Computed values

Crystal, Symmetry, Case, Theory, Remark, Substitution energy [eV]
MgCdHg6S8, P-42m, "Br substituting for S (next to 1 Cd and 3 Hg), 1 in 16", SG4, doubtful: it includes the strain energy of another functional's geometry, -0.03
4Hb-TaS2, P63/mmc, "Rh substituting for Ta (site 1 of 2), 1 in 12", r2SCAN+D3(BJ), -, 1.90
Ge1 Pt2, "P31m, no. 157", "sodium-for-germanium substitution (site 1 of 2), 1 in 9", r2SCAN+SOC, doubtful: it includes the strain energy of another functional's geometry, 1.75
silicon, -, "cadmium at a substitutional site, 1 in 54", r2SCAN+rVV10, doubtful, 2.35
S4 Se4 Sn3 W1, "R3m, no. 160", "chlorine-for-sulfur substitution (next to 3 Sn), 1 in 8", rev-vdW-DF2, -, -1.44
LaPS, Pnma, "Ge substituting for P, 1 in 8", r²SCAN, -, 1.05
S4 V5, "I4/m, no. 87", "chlorine-for-sulfur substitution, 1 in 12", LDA, doubtful: it includes the strain energy of another functional's geometry, 1.60
chalcopyrite cadmium germanium phosphide, "I4̄2d, no. 122", "tellurium-for-phosphorus substitution, 1 in 16", HSE06, doubtful: it includes the strain energy of another functional's geometry, 1.22
Hg1 S4 Zn3, "Pm, no. 6", "phosphorus-for-sulfur substitution (site 3 of 4), 1 in 16", HSE06, doubtful: it includes the strain energy of another functional's geometry, 3.00
Sn1 V3, "P4/mmm, no. 123", "arsenic-for-tin substitution, 1 in 8", r2SCAN+SOC, doubtful: it includes the strain energy of another functional's geometry, -1.13
Rh2ZnGe, P4/mmm, "Co substituting for Rh, 1 in 16", r²SCAN, -, 1.25
As1 Pd1 Zr1, "P6₃/mmc, no. 194", "titanium-for-zirconium substitution (site 1 of 2), 1 in 16", r2SCAN+D3(BJ)-ATM, -, 1.14